Calculated properties

Calculations on the (11-20) surface of Co3Al [P-6m2] (6.4 Å film) with PBEsol yield a magnetic moment per atom of 1.11 μB/atom.
With HSEsol, we obtain for MnNiS₂O₈ [#164] a magnetic moment per atom of 0.58 μB/atom.